DFT results

r²SCAN run on ZrGa (Cmcm), (010) surface finished: γ_surf = 1.52 J m⁻²
r²SCAN run on Fe14BeZn (P4/mmm, tetragonal) finished: shear elastic modulus = 51 GPa, Young's modulus (Y) = 138 GPa
r²SCAN run on (210) AgAsO3 surface (F-43m, cubic) finished: γ_surf = 0.79 J m⁻²
r2SCANh run on BiCu24As7S32 (Cm, monoclinic) finished: ρ = 4.65 g/cc, E_hull (compound itself excluded from the hull) = 14 meV atom⁻¹
r²SCAN run on TaNb5C6 (C2/m), (131) surface finished: work function = 3.61 eV
r²SCAN run on La2N3H3 (P-1, triclinic) finished: shear elastic modulus = 32 GPa, Young's modulus (Y) = 81 GPa
r²SCAN run on BaY2Hf3Te3 (I4/mmm, tetragonal) finished: V/N = 28.9 Å3/atom
r²SCAN run on (10-14) CoAl3O6 surface (R-3, rhombohedral), spin polarization neglected finished: ionization potential (IP) = 5.65 eV
r²SCAN run on Cu15TaNb4S20 (R3m, rhombohedral) finished: magnetic moment per atom = 0.00 Bohr magnetons per atom
r²SCAN run on Ti3Mo2Si3C (P6_3/mcm, hexagonal) finished: ΔHf = -0.76 eV per atom
PBEsol run on RuSi (Pnma), (001) surface finished: work function = 4.50 eV
HSE06 run on BaCaTi2O6 (R3, rhombohedral) finished: calculated electronic band gap = 4.27 eV
r²SCAN run on Ag15MgCd8AlGe7Se32 (P1), (001) surface finished: γ_surf = 0.27 J m⁻²
r2SCAN+rVV10 run on W3SbSe5 (Cm, monoclinic) finished: calculated electronic band gap = 0.00 eV
PBEsol run on Li3YPt2In2 (P-4m2, tetragonal) finished: ρ = 8.67 g/cc, E_hull (compound itself excluded from the hull) = 31 meV atom⁻¹, N(EF) = 0.58 per eV per atom
r²SCAN run on Sc2Co3Si5 (C2/c, monoclinic) (remark: the magnetic order is undecided) finished: magnetic moment per atom = 0.00 Bohr magnetons per atom